DFT results

We ran rev-vdW-DF2//r²SCAN+rVV10 on the reaction CH2* → CH* + H* (decomposition of an adsorbed fragment; the group's H moves to a surface Si atom that is bonded to its site) bridging neighbouring atoms of two dimers in one row (Si and Si) on Si(001) 2×1 surface without co-adsorbates (2.36 nm² cell) (remark: r2SCAN+rVV10 missed its lab check on barriers; a state with two lone dangling bonds may have a lower, spin-polarized form) and found that its reaction barrier is 1.76 eV and its reverse activation barrier E_a(rev) is 1.11 eV.
We ran DFT-r2SCAN on the Σ3 (55-1)/(117)[1-10] asymmetric tilt grain boundary in diamond-cubic Ge (remark: not checked against measurements) and found that its W_sep (perfect crystal, cleaved on the boundary planes) is 2.64 J/m^2.
We ran HSE06 on r²SCAN geometries on an O atom (bonded to 1 In and 2 Ga; to 2 Ga and 1 Zn without the defect; 3.87 Å from the defect) at interstitial H (charge -1; as a hydroxyl; nearest metals Zn at 2.2 Å, Ga at 2.4 Å, Ga at 2.6 Å, In at 2.7 Å and Ga at 3.1 Å) in amorphous InGaZnO4 (remark: such values missed their lab check; a learned potential made the glass; the structure isn't a minimum in HSE06; metals trap two of the electrons, and in HSE06 such forms are almost never as stable as charge +1; includes a lasting rearrangement of the glass) and found that its ¹⁷O quadrupolar coupling constant C_Q is 4.09 MHz.
We ran transition-state theory on ωB97M-V//r²SCAN+rVV10 on the reaction O-H* + Ru(EtCp)2 → O-Ru(EtCp)* + EtCpH (Ru(EtCp)2 = bis(ethylcyclopentadienyl)ruthenium) at a full inhibitor layer of butyltrihydroxysilane (bound by Si(nBu)(OH)3 → SiC4H11O3* + H*; 2.8 per nm²), less one molecule per cell, on methylated amorphous SiO2 (a model of SiOCH), with 2.8 Si-CH3 and 1.4 OH per nm² (1.45 nm² cell, gas at 10 Pa) (remark: not checked against measurements; one patch of a glass that a learned potential made; the slab may have a lower form; with estimated vibrations) and found that its log10 of the surface reaction rate constant relative to the adsorbed state, k in s⁻¹, T = 250 °C is -14.4.
We ran PBE0-D3(BJ)//ωB97X-D3(BJ) on gaseous RhHCl2 (name: dichlorohydridorhodium) (remark: not checked against measurements) and found that its negative-ion vertical detachment energy is 3.52 eV.
We ran r²SCAN on r²SCAN+rVV10 geometries on reacted SiH2Cl2 (split into ClSi (on Ru), 2 × H (on Ru) and Cl (on Al and Ru)) on bare RuAl(110) (coverage 1.00 per nm²) (remark: other products may be lower) and found that its work function (WF) of the surface with the adsorbed species is 4.95 eV.
We ran r²SCAN+rVV10 on H2O adsorbed on fluorinated MgO(111), with 13.1 bridging F per nm² (coverage 1.09 per nm², intact) (remark: not checked against measurements) and found that its adsorption energy E_ads (negative = exothermic) is -0.14 eV.
When Ti3Rh2In3 (P-62m) (r2SCAN structure) is calculated with r²SCAN + SOC, the Fermi velocity averaged over the Fermi surface is 3.29 ×10⁵ m/s.